LAK on r²SCAN geometries predicts that a Ga atom (bonded to 5 O; 3.66 Å from the defect) at an O vacancy (charge 0; the missing O was bonded to 3 Ga; nearest metals Ga at 1.5 Å, Ga at 1.6 Å, Ga at 2.1 Å, Ga at 3.6 Å and Ga at 3.7 Å) in amorphous Ga-Zn-O with Ga:Zn = 5:1 (remark: such values missed their lab check; a learned potential made the glass) has a ⁷¹Ga quadrupolar coupling constant C_Q of 12.8 MHz.

HSE06 on r²SCAN geometries gives a Ga atom (with a share of the trapped electrons; neighbours O at 1.87, 1.89 and 1.91 Å; nearest metal In at 2.74 Å; 1.62 Å from the defect) at an O vacancy (charge 0; the missing O was bonded to 1 In and 2 Ga; nearest metals Ga at 1.6 Å, Ga at 2.1 Å, In at 2.2 Å, Ga at 3.0 Å and Ga at 3.3 Å) in amorphous In-Ga oxide (In:Ga = 1:5) (remark: such values missed their lab check; a learned potential made the glass) a ⁷¹Ga quadrupolar coupling constant C_Q of 24.6 MHz and an EFG tensor asymmetry of 0.14.